We ran PBE on a (2 1 1)-oriented surface of Th2Ge (space group I4/mcm, tetragonal) and found that its E_surf is 1.25 J/m2.

We ran PBE on the (101) surface of MgCuGe (space group P4/nmm) and found that its E_surf is 0.92 J/m2.

We ran r2SCAN+rVV10 on a (1 1 0)-oriented surface of CsCl-type YbPd and found that its E_surf is 1.18 J/m2.

We ran r²SCAN on the (01-12) surface of TaWB6 (space group R3m) and found that its E_surf is 3.15 J/m2.

We ran r2SCAN+rVV10 on the (031) surface of KNbO3 (space group Amm2) and found that its E_surf is 1.18 J/m2.

When a (0 0 1)-oriented surface of La2PtGe (space group Amm2, orthorhombic) is calculated with r²SCAN, the E_surf is 0.69 J/m2.

We ran r2SCAN+rVV10 on a (1 1 0)-oriented surface of CsBaInSe3 (space group Cmcm, orthorhombic) and found that its E_surf is 0.39 J/m2.

When a (1 1 2)-oriented surface of AcInSi (space group I4_1md, tetragonal) is calculated with r²SCAN, the E_surf is 0.69 J/m2.